{"formula": "orthorhombic Na2 O8 P1 Tm1 W1", "sg": "No. 73", "xc": "r2SCAN shifted to the HSE06 gap", "refractive index at 589 nm (along a)": 1.71, "refractive index at 589 nm (along b)": 1.75, "refractive index at 589 nm (along c)": 1.72}
{"formula": "tetragonal Ca1 Hf1 Rh4 Si4", "sg": "No. 123", "xc": "r2SCAN meta-GGA", "shear modulus [GPa]": 91.5, "Young's modulus [GPa]": 232, "Poisson ratio": 0.27, "density [g/cm³]": 7.83, "hydrostatic bulk modulus [GPa]": 166, "universal anisotropy index": 0.22}
{"formula": "triclinic H2 In1 Np1 O6", "sg": "No. 2", "xc": "r2SCAN meta-GGA", "energy of formation [eV/atom]": -1.92}
{"formula": "tetragonal In1 Mo1 Ti2", "sg": "No. 123", "xc": "r2SCAN meta-GGA", "resistivity times mean free path along worst axis [×10⁻¹⁶ Ω m²]": 14.8}
{"formula": "orthorhombic Cl1 Gd1 Se1", "sg": "No. 59", "xc": "r2SCAN+rVV10", "mean spins with what they induce (Gd) [μB]": 7}
{"formula": "trigonal Mg4 Pd3 Pt2", "sg": "No. 164", "xc": "r2SCAN meta-GGA", "mean Bader basin volume (Mg) [Å³]": 5.3, "mean Bader basin volume (Pd) [Å³]": 21.7, "mean Bader basin volume (Pt) [Å³]": 26.6}
{"formula": "tetragonal Ca2 Pd1 Rh4 Sb3", "sg": "No. 115", "case": "Mössbauer signal from 121Sb nuclei", "xc": "r2SCAN meta-GGA", "mean isomer shift against InSb [mm/s]": 1.79}
{"formula": "stannite-type Cu2CoSiS4", "xc": "r2SCAN meta-GGA", "bulk modulus [GPa]": 88}